{"compound": "YbRu2Si2", "system": "(100) thin film, approximately 8 Å thick, with Co on the outermost Ru sites", "method": "PBEsol", "mean distance to the nearest neighbour [Å]": 2.404, "height between the outermost atoms [Å]": 6.159, "distance from a replaced site to the nearest atom of the rest of the film [Å]": 2.225}
{"compound": "Mg8PdAu2", "space_group": "Immm", "system": "substitutional lithium on the magnesium site (next to 2 Au, 8 Mg and 2 Pd), 1 of 32 replaced", "method": "PET-MAD-S 1.6 (machine-learned potential)", "remark": "doubtful: it relaxed to a cell whose proportions differ from the given one's by over 8%", "substitution energy [eV]": -0.26}